Computed values

crystal; functional; length of the breaking Nb-C bond in the transition state [angstrom]; magnitude of the TS imaginary frequency with the slab atoms held fixed [cm^-1]; net atomic Bader charges summed over the adsorbate in the transition state [e]; zero-point energy contribution to the forward activation barrier [eV]
decomposition of surface-bound Nb(CH3)2Cl to surface-bound Nb(CH3)Cl and CH3 on silicon-terminated NbSi2(10-12); rev-vdW-DF2; 3.30; 90; -0.18; -0.02